{"compound": "ordered AlAs₀.₂Sb₀.₈", "space_group": "Imm2, #44", "method": "HSE06", "cell volume per atom [A^3/atom]": 28.0}
{"compound": "KMnF₂Cl₂", "space_group": "C2/m, #12", "method": "DD-RSH-CAM", "remark": "not the ground state", "computed largest spacing between adjacent energy levels near the Fermi level [eV]": 5.480, "computed occupied-unoccupied gap [eV]": 5.480, "highest spin magnetic moment among all atomic sites [μB]": 3.545}
{"compound": "Y₂FeIn₈", "space_group": "Cmmm, #65", "system": "point defect Hg_In (site 2 of 3), 1 in 24", "method": "MGGAC", "mean density of states in a window of roughly ±0.4 eV centred on EF [states/eV per atom]": 0.403, "spin polarisation near the Fermi level [%]": -13.77, "highest spin magnetic moment among all atomic sites [μB]": 2.254}
{"compound": "Ba₂CaF₆", "space_group": "Immm, #71", "system": "point defect Sr_Ba, 1 in 8", "method": "MACE-MPA-0 (machine-learned potential)", "substitution energy [eV]": -0.24}